Formula & Symmetry & Functional & Remark & Formation energy per atom [eV atom⁻¹] & expt. \\
\hline
InGaTeSe & Ima2 & MACE-MPA-0 (machine-learned potential) & - & -0.41 & - \\
CdZnTe2 & P3m1 & MACE-MPA-0 (machine-learned potential) & - & -0.48 & - \\
Al$_5$Co$_2$MnPtAu & #6 & GGA-PBE & doubtful: it includes the strain energy of another functional's geometry & -0.49 & - \\
tellurobismuthite (bismuth(III) telluride) & - & WC & doubtful: it includes the strain energy of another functional's geometry & 0.01 & formation enthalpy = -78.7 kJ/mol (hexagonal, 298 K) \\
MnFe$_2$Pd$_4$Ni$_5$ & #25 & r²SCAN & doubtful: it includes the strain energy of another functional's geometry & -0.15 & - \\
Mo4S3Se4Te & Cm & LAK & doubtful: it includes the strain energy of another functional's geometry & -0.68 & - \\
Ti3W2VN6 & Amm2 & r²SCAN & - & -1.25 & - \\
ScCo6AsP3 & P-6m2 & GGA-PBE & doubtful & -0.64 & - \\